DFT results

[PBEsol] diffusion of the N self-interstitial along the Σ5 (210)[001] symmetric tilt grain boundary in rock-salt TiN (remark: not checked against measurements): segregation energy from the same defect in bulk TiN (negative if bound) = -3.85 eV